According to PET-MAD-S 1.6 (machine-learned potential), PV (I41md) has a total energy with respect to the NiAs structure type of -8.52 meV per atom. According to hybrid DFT (HSE06), HfO4Zr (Pmn21) (+1.5% uniaxial strain parallel to [100]) has a calculated energy band gap of 4.85 eV.